Calculated properties

| formula | space group | system | theory | remark | result |
|---|---|---|---|---|---|
| diamond cubic Si | Fd-3m | Au on Si's site next to interstitial H, charge +1, C1 symmetry, local vibrational mode: the highest of 2, mainly a stretch of Au-H | PBEsol at r2SCAN's lattice | - | harmonic wavenumber for a supercell of 64 lattice sites with single-k-point sampling 1498 cm⁻¹ |
| α-cristobalite SiO2(101) with 4.9 single silanols per nm² | - | band of the rock of CH3 bonded to N (the 3rd highest in wavenumber of 3 such; 2 modes per cell) at the reacting site after the step O-H* + Mo(NtBu)2(NMe2)2 → O-Mo(NtBu)2(NMe2)* + HNMe2, 1.6 nm² cell | r2SCAN+rVV10 | such values missed their lab check in r2SCAN+rVV10; the product may have lower forms | harmonic vibrational frequency (intensity-weighted average) 1066 cm⁻¹; vibrational wavenumber in the harmonic approximation with hydrogen exchanged for deuterium 827 cm⁻¹ |
| bixbyite In2O3 | Ia-3 | Zn_{In}–N_{O}, charge +1, C1 symmetry, local vibrational mode: the only one, mainly a stretch of O-N | RPBE at r2SCAN's lattice | its lab check passed, but had no case like this | harmonic vibrational frequency 971 cm⁻¹ |
| H-covered 4H-SiC(000-1) with bilayer steps | - | band of the antisymmetric deformation of SiH3 bonded to Si (2 modes per cell) at the reacting site after the step SiH2(g) + H* → SiH3* (at a surface Si atom at a step's edge; with very narrow terraces), 2.6 nm² cell | rev-vdW-DF2 | the product may have lower forms | harmonic vibrational frequency (intensity-weighted average) 913 cm⁻¹ |
| β-phase Si3N4 (0001) surface with areal densities of 6.0 NH2/nm² and 6.0 NH/nm² | - | band of the scissor of NH2 bonded to two Si (one mode per cell) at the reacting site before the step N-MoF5* + NH3 → N-MoF4(NH2)* + HF (earlier: MoF6 binds at N-H and loses F as HF; one surface proton had also moved), in-plane cell area of 1.5 nm² | rev-vdW-DF2 | such values missed their lab check in r2SCAN+rVV10 | harmonic frequency 1547 cm⁻¹ |
| sphalerite (ZnS) | - | H_{i}–Na_{Zn}, charge 0, C3v symmetry, local vibrational mode: the highest of 8, mainly a stretch of S-H | RPBE at r2SCAN's lattice | - | harmonic wavenumber for a supercell of 64 lattice sites with single-k-point sampling 2558 cm⁻¹ |
| bare Ru(0001) | - | band of the scissor of CH2 bonded to C and three Ru (one mode per cell) at the reacting site before the step Et* + H* → C2H6 (earlier: C2H6 dissociates at a bond to H), 1.0 nm² cell | rev-vdW-DF2 | such values missed their lab check in r2SCAN+rVV10 | harmonic frequency 1134 cm⁻¹ |
| alpha-Al2O3 | R-3c | N on O's site, charge +3, C1 symmetry, local vibrational mode: the only one | r2SCAN | its lab check passed, but had no case like this; the structure may be metastable in r2SCAN; may lie within the host's longitudinal optical band | harmonic vibrational frequency 891 cm⁻¹ |